DFT results

Compound, Case, Theory, Remark, Result
"acetic acid adsorbed on bare Ge(111), with adatoms and rest atoms (2×2)", 0.60 intact molecules per nm², ωB97M-V//r2SCAN+rVV10, "the same calculation in r2SCAN+rVV10 missed its lab check; at best metastable, as a reacted form is lower in r2SCAN+rVV10", ΔE_ads (negative means binding) -0.55 eV
Rh(hfac)(CO)2 adsorbed on Rh(111) precovered with 23.5 B per nm², "1.57 nm² cell, hfac: hexafluoroacetylacetonate", r2SCAN+rVV10//rev-vdW-DF2, the same calculation in rev-vdW-DF2 missed its lab check on clean surfaces; the surface itself rearranges; the layer has a lower arrangement that the search missed; the search may have missed a lower arrangement of the layer; the slab's lower magnetic state isn't used, binding energy to the surface (negative if bound) -3.72 eV; adsorption energy relative to that on the clean surface (positive = destabilized) 0.54 eV
"RuCp2 adsorbed on GaAs(110), with one OH on each top Ga and one H on each top As", "coverage 0.74 per nm², intact", r2SCAN+rVV10, "not checked against measurements; the surface is metastable, as it has a lower form", ΔE_ads (negative means binding) -0.66 eV
"adsorbed IrF6 on IrAl(110) (mixed Al/Ir termination, F precoverage 9.8 nm⁻²)", lateral cell area: 1.02 nm², RPBE//rev-vdW-DF2, the same calculation in rev-vdW-DF2 missed its lab check on clean surfaces; the surface itself rearranges; an adsorbed state may be short-lived; it may split as it lands; the layer has a lower arrangement that the search missed; the search may have missed a lower arrangement of the layer; may include a further rebuilding of the surface, binding energy to the surface (negative if bound) -2.99 eV
Cu(P(CH3)3)(acac) adsorbed on Al-terminated θ-CuAl2(001) precovered with 5.5 CH3 per nm², "1.83 nm² cell, acac: acetylacetonate", RPBE//rev-vdW-DF2, "the same calculation in rev-vdW-DF2 missed its lab check on clean surfaces; the surface itself rearranges; the layer rearranges into a higher form than its reference, and a lower one may exist; it may split as it lands", binding energy to the surface (negative if bound) 0.39 eV
adsorbed MoCl4 on Mo(321) with preadsorbed O at 10.8 atoms/nm², lateral cell area: 1.11 nm², RPBE//rev-vdW-DF2, "the same calculation in rev-vdW-DF2 missed its lab check on clean surfaces; the layer rearranges into a higher form than its reference, and a lower one may exist; it may split as it lands", binding energy to the surface (negative if bound) -1.30 eV
RhCl3 adsorbed on Si-terminated MnP-structured RhSi(011) (b < a < c) precovered with 12.6 Si nm⁻², lateral cell area: 1.58 nm², rev-vdW-DF2, "this method missed its lab check on clean surfaces; the surface itself rearranges; the layer rearranges into a higher form than its reference, and a lower one may exist; it may split as it lands; the search may have missed a lower arrangement of the layer", binding energy to the surface (negative if bound) -6.04 eV
"CH4 adsorbed on hydroxylated MgO(111), with 13.1 bridging OH per nm²", 1.09 intact molecules per nm², rev-vdW-DF2//r2SCAN+rVV10, not checked against measurements, ΔE_ads (negative means binding) -0.11 eV
H2O* on tmm-precovered Ru(0001) (2.9 tmm/nm²), "1.02 nm² cell, tmm: trimethylenemethane", rev-vdW-DF2, this method missed its lab check on clean surfaces, binding energy to the surface (negative if bound) -0.18 eV
SiH2Cl2 adsorbed on Si-terminated Mo3Si(110) precovered with 17.0 O per nm², 1.35 nm² cell, RPBE//rev-vdW-DF2, the same calculation in rev-vdW-DF2 missed its lab check on clean surfaces; the surface itself rearranges; the layer rearranges into a lower form than its reference; it may split as it lands; the search may have missed a lower arrangement of the layer; may include a further rebuilding of the surface, binding energy to the surface (negative if bound) 0.14 eV
BH2OC(CF3)(CHC(CF3)(O)) on Ir(100), -, r2SCAN+rVV10//rev-vdW-DF2, "the same calculation in rev-vdW-DF2 missed its lab check; a lower, chelated state may have been missed; some starts fell apart, so it may be short-lived", "binding energy to the surface (negative if bound) -2.46 eV; formation energy with gas-phase BH3, H2O, CH4, HF and H2 molecules as reference 6.52 eV"
Ru(tmm)(CO)3 adsorbed on Al-terminated RuAl(100) precovered with 6.2 CH3 per nm², "1.61 nm² cell, tmm: trimethylenemethane", rev-vdW-DF2, this method missed its lab check on clean surfaces, binding energy to the surface (negative if bound) -0.62 eV; adsorption energy relative to that on the clean surface (positive = destabilized) 0.91 eV
"SiH2(NEt2)2 adsorbed on fluorinated bixbyite Y2O3(111), with 3.1 bridging F per nm²", "coverage 0.52 per nm², intact", rev-vdW-DF2//r2SCAN+rVV10, not checked against measurements, ΔE_ads (negative means binding) -1.58 eV
CH3 adsorbed on Ru/Si-terminated CsCl-type RuSi(110) precovered with 7.2 Cl per nm², lateral cell area: 0.97 nm², RPBE//rev-vdW-DF2, "the same calculation in rev-vdW-DF2 missed its lab check on clean surfaces; the surface itself rearranges; the layer rearranges into a higher form than its reference, and a lower one may exist", binding energy to the surface (negative if bound) -1.08 eV; adsorption energy relative to that on the clean surface (positive = destabilized) 0.26 eV
"SiH2(NHtBu)2 adsorbed on fluorinated bixbyite In2O3(111), with 3.4 bridging F per nm²", 0.56 intact molecules per nm², HSE06-D3//r2SCAN+rVV10, "not checked against measurements; at best metastable, as a reacted form is lower in r2SCAN+rVV10", ΔE_ads (negative means binding) -2.23 eV
"SiMe3(NHSiMe3) adsorbed on θ-TaN(0001), with a full layer of NH in the places of the next N", 1.12 intact molecules per nm², r2SCAN+rVV10, not checked against measurements; an idealized termination, ΔE_ads (negative means binding) -0.78 eV
"trimethylgallium, Ga(CH3)3, on bare Nb(110)", 0.81 intact molecules per nm², vdW-DF2, "the same calculation in r2SCAN+rVV10 missed its lab check; at best metastable, as a reacted form is lower in r2SCAN+rVV10", ΔE_ads (negative means binding) -0.89 eV
HBr adsorbed on bare α-Al2O3(1-102), "coverage 0.82 per nm², intact", ωB97M-V//r2SCAN+rVV10, "not checked against measurements; at best metastable, as a reacted form is lower in r2SCAN+rVV10", ΔE_ads (negative means binding) -0.59 eV
Al(C2H5)2F adsorbed on the Al-terminated Ni2Al3(10-11) surface, -, RPBE//rev-vdW-DF2, the same calculation in rev-vdW-DF2 missed its lab check, "binding energy to the surface (negative if bound) -1.03 eV; E_f (vs. Al(s), CH4(g), HF(g), H2(g)) 0.91 eV"
CH3 adsorbed on Br-precovered (6.5 nm⁻²) Si-terminated NbSi2(10-12), lateral cell area: 1.53 nm², r2SCAN+rVV10//rev-vdW-DF2, the same calculation in rev-vdW-DF2 missed its lab check on clean surfaces; the surface itself rearranges, binding energy to the surface (negative if bound) -1.92 eV; adsorption energy relative to that on the clean surface (positive = destabilized) 0.60 eV
Ti(N(CH3)2)2Cl2 adsorbed on Al-terminated Al3Ti(110) precovered with 7.1 CH3 per nm², 1.4 nm² cell, RPBE//rev-vdW-DF2, the same calculation in rev-vdW-DF2 missed its lab check on clean surfaces; an adsorbed state may be short-lived; the layer has a lower arrangement that the search missed; the layer is metastable, binding energy to the surface (negative if bound) 0.20 eV
SiMe3(OMe) adsorbed on bare monoclinic HfO2(-111), 0.76 intact molecules per nm², RPBE-D3//r2SCAN+rVV10, not checked against measurements, ΔE_ads (negative means binding) -1.09 eV
HI adsorbed on Pt(111), -, optB88-vdW//rev-vdW-DF2, "the same calculation in rev-vdW-DF2 missed its lab check; some starts fell apart, so it may be short-lived", binding energy to the surface (negative if bound) -0.72 eV
acetylacetone (enol) adsorbed on bare Ag(111), "coverage 0.87 per nm², intact", vdW-DF2, the same calculation in r2SCAN+rVV10 missed its lab check, ΔE_ads (negative means binding) -0.52 eV
"SiI3N(CH3)2 adsorbed on the TiSi2 (131) facet terminated by silicon and titanium (C54 structure, a axis shortest, c axis longest)", -, r2SCAN+rVV10//rev-vdW-DF2, "the same calculation in rev-vdW-DF2 missed its lab check; an adsorbed state has a lower form, perhaps behind a barrier; some starts fell apart, so it may be short-lived", "binding energy to the surface (negative if bound) -1.77 eV; formation energy with gas-phase CH4, NH3, SiH4, HI and H2 molecules as reference -2.30 eV"
"ZrCl4 adsorbed on GaN(0001), with three F for every four top Ga atoms", "coverage 0.95 per nm², intact", RPBE-D3//r2SCAN+rVV10, not checked against measurements; the slab has an unscreened polarization field; a bond of the surface opens, ΔE_ads (negative means binding) -2.37 eV
CO on β-Si3N4(0001) with 6.0 Cl and 6.0 NH per nm², 0.67 intact molecules per nm², RPBE-D3//r2SCAN+rVV10, not checked against measurements, ΔE_ads (negative means binding) -0.11 eV
Ta(NtBu)(NEt2)3 adsorbed on bare wurtzite ZnO(10-10), 0.54 intact molecules per nm², rev-vdW-DF2//r2SCAN+rVV10, not checked against measurements, ΔE_ads (negative means binding) -2.46 eV
BCl3 adsorbed on α-quartz SiO2(0001) with 9.7 F per nm², "coverage 0.70 per nm², intact", RPBE-D3//r2SCAN+rVV10, not checked against measurements, ΔE_ads (negative means binding) -0.22 eV
SiH2I2 adsorbed on Ni-terminated δ-Ni2Si(100) (axes b < a < c) precovered with 22.9 Ni per nm², lateral cell area: 1.05 nm², RPBE//rev-vdW-DF2, the same calculation in rev-vdW-DF2 missed its lab check on clean surfaces; it may split as it lands, binding energy to the surface (negative if bound) -0.28 eV
trisilylamine adsorbed on bare hexagonal La2O3(0001), 0.83 intact molecules per nm², RPBE-D3//r2SCAN+rVV10, not checked against measurements, ΔE_ads (negative means binding) -0.56 eV
SiCl4 adsorbed on Co/Si-terminated CoSi(100) precovered with 2.6 acac per nm², "1.56 nm² cell, acac: acetylacetonate", optB88-vdW//rev-vdW-DF2, the same calculation in rev-vdW-DF2 missed its lab check on clean surfaces, binding energy to the surface (negative if bound) -0.61 eV